* dehydrated a-SiO$_2$ (strained, exposed Si sites, 1.4 free OH nm⁻²), O atom (bonded to C and Hf; one of 2 alike) of intact adsorbed Hf(OMe)4, adsorption density 0.69 nm⁻²: PBEsol ΔSCF on r2SCAN+rVV10 geometries (remark: its lab check passed, but had no case like this; one small patch, and a learned potential made the glass; the surface is metastable, as it has a lower form; at best metastable, as a reacted form is lower) E$_B$(O 1s) (adsorbate-free surface E$_{vac}$ = 0, calibrated to one experimental line) 538.01 eV, ΔE$_B$(O 1s) relative to the substrate line -0.16 eV